{"compound": "Li3Au28Zn18In7", "space_group": "R3, No. 146", "method": "r2SCAN meta-GGA", "D_calc [g/cm^3]": 13.18, "E_hull (compound itself excluded from the hull) [meV per atom]": 38, "cohesive energy per atom [eV/atom]": 2.82, "total density of states (TDOS) at EF [per eV per atom]": 0.20}
{"compound": "alpha-AlF3", "space_group": "R-3c", "method": "HSE06 hybrid DFT", "theoretical min. direct gap [eV]": 10.53, "lab value": "band gap 11.0 eV (approximate value)"}
{"compound": "GaSiS (0001)", "space_group": "R-3m, No. 166", "method": "r²SCAN+rVV10", "valence band maximum below the vacuum level [eV]": 5.6}
{"compound": "zinc-blende cobalt mononitride", "method": "r2SCAN meta-GGA", "E_f [eV/atom]": 0.1}
{"compound": "LuZnGaO4", "space_group": "P4122", "system": "(001) surface", "method": "r2SCAN meta-GGA", "γ_surf [J m-2]": 1.1}
{"compound": "CaY2C", "space_group": "R-3m, No. 166", "method": "r2SCAN meta-GGA", "D_calc [g/cm^3]": 3.46, "E_hull (compound itself excluded from the hull) [meV per atom]": 94, "cohesive energy per atom [eV/atom]": 4.70, "total density of states (TDOS) at EF [per eV per atom]": 0.43}
{"compound": "LaNb7S16", "space_group": "Pmma", "method": "r²SCAN+rVV10", "D_calc [g/cm^3]": 4.36, "E_hull (compound itself excluded from the hull) [meV per atom]": 121, "cohesive energy per atom [eV/atom]": 5.43, "total density of states (TDOS) at EF [per eV per atom]": 0.26}
{"compound": "Co3Be2Al", "space_group": "P-3m1", "method": "r2SCAN meta-GGA", "total magnetic moment per atom [μB per atom]": 0.0}
{"compound": "Nd3Si6N11", "space_group": "P4bm", "method": "HSEsol", "D_calc [g/cm^3]": 5.18, "E_hull (compound itself excluded from the hull) [meV per atom]": -55}
{"compound": "ZnIr2S4", "space_group": "Pnma", "system": "interstitial H", "method": "the study of a defect (r²SCAN, against HSE06's band edges)", "ΔE_form(H_i, q = +1) at the VBM [eV]": 0.72, "formation energy of the defect with the Fermi level at mid-gap, under growth conditions that favour it [eV]": 1.30}
{"compound": "Ca10V6O25 (10-10)", "space_group": "P-6, No. 174", "method": "r2SCAN meta-GGA", "γ_surf [J m-2]": 0.7}
{"compound": "rutile niobium dioxide (100)", "space_group": "P4_2/mnm, No. 136", "method": "RPBE", "H adsorption energy (RPBE) [eV]": 0.36}